crystal & system & method & remark & result \\
\hline
unsupported (111) thin film of fluorite-structured CeO2 (Fm-3m) with 6 cation layers & p(1×2), clean surfaces, 1 Hf on Ce sites per 102 Å², dopants in the central layers & LDA on r2SCAN+rVV10 geometries & not checked against measurements & solution energy (taking up monoclinic HfO2 and giving off fluorite CeO2) 0.796 eV per Hf; abs. change in face-to-face E_vac offset (doped vs. undoped) 0.00 eV \\
freestanding (001)-oriented ZrO2 thin film 6 cation layers thick, cut from the ferroelectric orthorhombic Pca2_1 phase & polar axis: c, cell: 1×2 (53 Å²), adsorbates per cell: 2 OH⁻ on the positive face and 2 H⁺ on the negative, doping per cell: 1 Hf_Zr, dopant position: outermost cation layer of the negative face & LDA on r2SCAN+rVV10 geometries & not checked against measurements & solution energy (taking up monoclinic HfO2 and giving off monoclinic ZrO2) 0.047 eV per Hf \\